Computed values

[GGA-PBE] GeOScTa [P-6m2] (remark: doubtful: it includes the strain energy of another functional's geometry): formation energy from the elements = -1.07 eV/atom
[GGA-PBE] Ga3AlO6 [Cm] (remark: doubtful: it includes the strain energy of another functional's geometry): formation energy from the elements = -2.09 eV/atom
[AM05] Pb3In2O6 [I4/mmm] (remark: doubtful: it includes the strain energy of another functional's geometry): formation energy from the elements = -1.12 eV/atom
[vdW-DF] Sc4In3N7 [R-3m], R-3m order with 29% unlike pairs: formation energy from the elements = -1.16 eV/atom